Simulation summary

gaseous bis(1-dimethylamino-2-methyl-2-propoxo)nickel (Ni(dmamp)2), Ni atom (bonded to 2 O and 2 N), isolated molecule by r²SCAN on r²SCAN+rVV10 geometries => Bader charge of Ni (ground state) 0.88 e, Bader charge of Ni (with the core hole, counting its charge) 1.00 e